Simulation summary

rhombohedral Pb₇Bi₂Te₁₀ (lead bismuth telluride) [R-3m, rhombohedral] / r2SCAN meta-GGA / calculated energy gap 0.00 eV
B2 CsBr / r²SCAN+rVV10 / calculated energy gap 5.29 eV [experimental value: band gap = 7.3 eV (CsCl type, mostly low-temperature values)]